{"formula": "Mo", "sg": "Im-3m", "case": "cleavage through a sheet of Li on Mo sites in the (100) plane, 2.52 Li per nm² or 1 per 4 primitive cells of the plane, neutral cell, cut between atomic planes 1.58 Å apart", "xc": "DFT (r2SCAN)", "remark": "this method missed its lab check; r2SCAN probably overstates the clean faces' magnetism", "change in relaxed cleavage energy per lithium atom (energy of segregation from the crystal to the cleaved surface, negative means embrittlement) [eV]": -2.56, "change in relaxed work of separation ΔW_sep/W_sep,0 relative to the pure crystal [%]": -15.2}